- gas-phase reaction GaCl2(OH) → GaCl2 + OH: a collision-limit estimate on r2SCAN-D4//PBE0-D3(BJ) (remark: not checked against measurements) log10 of the upper-bound first-order rate constant (s⁻¹) in the high-pressure limit at 200 °C -26.3, log10 of the upper-bound first-order rate constant (s⁻¹) in the high-pressure limit at 300 °C -18.6, log10 of the upper-bound first-order rate constant (s⁻¹) in the high-pressure limit at 400 °C -13.2
- pair of neutral Sc and Au atoms in vacuum, lowest-energy state found, with respect to the isolated atoms: scalar-relativistic r2SCAN (remark: not checked against measurements) potential energy of interaction with the atoms 0.7 Å apart 706.8 eV, potential energy of interaction with the atoms 0.8 Å apart 413.1 eV, potential energy of interaction with the atoms 0.9 Å apart 249.3 eV, potential energy of interaction with the atoms 1 Å apart 154.4 eV, potential energy of interaction with the atoms 1.1 Å apart 97.11 eV, potential energy of interaction with the atoms 1.2 Å apart 61.40 eV
- [1-210](20-23) STGB of hcp Ti: GGA-PBEsol (remark: the same calculation in r2SCAN missed its lab check) interfacial energy of the grain boundary 0.635 J m-2
- single Pt adatom at a triangular-microfacet step edge (B step) on the (111) face of Cu: transition-state theory on PBEsol with r2SCAN+rVV10's prefactor (remark: the same calculation in r2SCAN+rVV10 missed its lab check on barriers; the adatom is metastable, as it's lower once it enters or rearranges the surface) hop-over (roll-over) step-descent rate per path at 25 °C 2.8e-05 s⁻¹, hop-over (roll-over) step-descent rate per path at 100 °C 0.063 s⁻¹, hop-over (roll-over) step-descent rate per path at 250 °C 420 s⁻¹, hop-over (roll-over) step-descent rate per path at 400 °C 56000 s⁻¹
- adsorbed CH3C(CH2)OH on Ru(0001): optB88-vdW//rev-vdW-DF2 (remark: the same calculation in rev-vdW-DF2 missed its lab check) adsorption energy (negative values indicate binding) -1.45 eV, formation energy E_f with respect to gaseous CH4, H2O and H2 1.86 eV
- bare Co(0001), surface Co atom (bonded to 9 Co, and to Mo of the adsorbate; 0.1 Å below the adsorbate-free surface's top heavy atom) beside the adsorbed product of the step MoO2Cl2 → MoOCl2* + O*, coverage 1.19 per nm²: PBEsol ΔSCF on r2SCAN+rVV10 geometries (remark: its lab check passed, but had no case like this; its calibration, in a metal, may not carry over; the product may have lower forms; about the mean of a spin-split line) binding energy Eb of the cobalt 2p3/2 level with respect to the Fermi energy after calibration to one experimental line 778.67 eV
- gas-phase reaction GeCl4(SMe2) → GeCl4 + Me2S: r2SCAN-D4//PBE0-D3(BJ) (remark: not checked against measurements; a ligand is only loosely held) ΔH_diss(298 K) of the bond 11.6 kJ/mol
- O-atom transfer Pt(CH3)2(g) + N2O(g) → PtO(CH3)2(g) + N2(g): ωB97X-D3(BJ) activation entropy ΔS‡ at 298 K and 1 bar for the singlet pathway from isolated reactants -126.0 J/(mol K), ZPE contribution to ΔH‡ relative to the separated reactants on the singlet surface -5.5 kJ/mol
- β-phase Si3N4 (0001) surface with areal densities of 6.0 NH2/nm² and 6.0 NH/nm², band of the bend of NH bonded to two Si (the lower in wavenumber of 2 such; one mode per cell) at the reacting site after the step N-H* + SiMe2(NMe2)2 → N-SiMe(NMe2)2* + CH4, cell area 1.5 nm²: GGA-PBEsol (remark: such values missed their lab check in r2SCAN+rVV10; the product may have lower forms) harmonic vibrational frequency 923 cm^-1
- ZrO2 (polar orthorhombic Pca2₁) doped with Al on 6.25% of the cation sublattice and charge-balanced by vacancies on 1.56% of O sites, in-plane lattice fixed to the polar phase's (001) plane at +3% biaxial strain, most stable orientation of this phase, one Zr30Al2O63 special quasirandom structure: HSE06 on r2SCAN+rVV10 geometries (remark: not checked against measurements) energy difference with respect to the film in the monoclinic phase 91.8 meV per formula unit
- the gas-phase dissociation SiBr2 → SiBr + Br: PBE0-D3(BJ)//ωB97X-D3(BJ) (remark: not checked against measurements) bond dissociation energy at 0 K 3.69 eV
- an adlayer of NO on Al/Ir-terminated IrAl(110), 1.02 nm² cell: rev-vdW-DF2 (remark: not checked against measurements) coverage-averaged adsorption energy at 1.0/nm², per adsorbate, negative when stable -2.01 eV, coverage-averaged adsorption energy at 3.9/nm², per adsorbate, negative when stable -1.84 eV, coverage-averaged adsorption energy at 5.9/nm², per adsorbate, negative when stable -1.76 eV, coverage-averaged adsorption energy at 7.8/nm², per adsorbate, negative when stable -1.71 eV, coverage-averaged adsorption energy at 9.8/nm², per adsorbate, negative when stable -1.54 eV, coverage-averaged adsorption energy at 11.7/nm², per adsorbate, negative when stable -1.45 eV